Simulation summary

Ba2RhAgN (P4/mmm), P substituting for N, 1 in 6 by DFT-r2SCAN => lattice parameter a 5.842 Å, lattice constant c 3.887 Å, ⟨d$_{NN}$⟩ (dopant site, 2-fold coordination) 2.192 Å, volume change per atom 4.774 %
Ba$_2$ScBiO$_6$ (R$\bar{3}$), N atom occupying an O lattice site (N$_{\mathrm{O}}$), 1 in 18 by DFT-PBEsol => lattice parameter a 5.911 Å, lattice constant c 14.49 Å, ⟨d$_{NN}$⟩ (dopant site, 2-fold coordination) 2.143 Å, volume change per atom 0.697 %
ScSe (P$\bar{6}$m2) by DFT-r2SCAN => lattice parameter a 3.666 Å, lattice constant c 3.546 Å, mass density 4.985 g/cc, avg. NN distance r$_{NN}$ 2.761 Å, min. internuclear distance 2.761 Å
ordered In$_{0.875}$Ga$_{0.125}$P (Cm), Ge atom occupying a P lattice site (Ge$_{\mathrm{P}}$) (site 5 of 8), 1 in 16 by DFT-r2SCAN => lattice parameter a 27.29 Å, b 4.114 Å, lattice constant c 7.219 Å, ⟨d$_{NN}$⟩ (dopant site, 4-fold coordination) 2.571 Å, volume change per atom 0.729 %
Hf$_2$BTe (R$\bar{3}$m) by DFT-r2SCAN => lattice parameter a 3.626 Å, lattice constant c 19.93 Å
Ti$_3$FeAl$_3$Si$_2$ (P$\bar{6}$2m), vanadium atom occupying a Ti lattice site, 16.7% V by DFT-r2SCAN => lattice parameter a 6.394 Å, lattice constant c 3.663 Å, ⟨d$_{NN}$⟩ (dopant site, 11-fold coordination) 2.746 Å, volume change per atom -1.828 %
chalcopyrite CdGeAs$_2$, Fe atom occupying a Cd lattice site (Fe$_{\mathrm{Cd}}$), 1 in 8 by DFT-r2SCAN => lattice parameter a 5.953 Å, lattice constant c 11.25 Å, ⟨d$_{NN}$⟩ (dopant site, 4-fold coordination) 2.480 Å, volume change per atom -1.524 %
Y$_2$GeO$_5$ (C2/c), Se atom occupying a Ge lattice site (Se$_{\mathrm{Ge}}$), 1 in 4 by DFT-HSE06 => lattice parameter a 15.30 Å, b 6.810 Å, lattice constant c 10.45 Å, ⟨d$_{NN}$⟩ (dopant site, 4-fold coordination) 1.854 Å, volume change per atom 0.195 %
BaScAs (P4/nmm), Sb atom occupying an As lattice site (Sb$_{\mathrm{As}}$), 1 in 8 by DFT-r2SCAN => lattice parameter a 4.382 Å, lattice constant c 10.75 Å, ⟨d$_{NN}$⟩ (dopant site, 4-fold coordination) 2.954 Å, volume change per atom 1.495 %
Ti$_3$ZnAl$_2$ (P4/mmm), Si atom occupying an Al lattice site (Si$_{\mathrm{Al}}$), 1 in 18 by DFT-r2SCAN => lattice parameter a 2.792 Å, lattice constant c 12.06 Å, ⟨d$_{NN}$⟩ (dopant site, 12-fold coordination) 2.794 Å, volume change per atom -0.467 %
Ru$_3$CoNi$_2$Al$_6$ (Amm2), Pd atom occupying a Ru lattice site (Pd$_{\mathrm{Ru}}$) (next to 8 Al, 2 Co, 1 Ni and 3 Ru), 1 in 6 by DFT-r2SCAN => lattice parameter a 2.955 Å, b 5.937 Å, lattice constant c 17.17 Å, ⟨d$_{NN}$⟩ (dopant site, 14-fold coordination) 2.736 Å, volume change per atom 0.404 %
Ti2Ag (I4/mmm), Ta substituting for Ag, 1 in 9 by DFT-r2SCAN => lattice parameter a 2.955 Å, lattice constant c 11.76 Å, ⟨d$_{NN}$⟩ (dopant site, 12-fold coordination) 2.914 Å, volume change per atom 0.240 %